Simulation summary

[r2SCAN + Landauer transport] body-centred cubic W(110) / O / body-centred cubic W(110) stack with O at 7 × 10¹⁴ cm⁻², listed in order from bottom to top, close-packed rows aligned in plane (remark: this method missed its lab check on sharp joins of pure metals; an idealized interface): specific resistance = 0.894 fΩ m², mean electron reflection probability = 41.7 %, Landauer conductance per area = 0.4668 ×10¹⁵ S/m²
[LAK + Landauer transport] Σ3 asymmetric tilt grain boundary with (552) and (112) boundary planes about the [1-10] axis in CsCl-type IrAl (remark: the same calculation in r2SCAN missed its lab check on pure metals' clean boundaries; may not be converged): specific resistance = 8.81 fΩ m², mean electron reflection probability = 71.3 %, Landauer conductance per area = 0.08097 ×10¹⁵ S/m²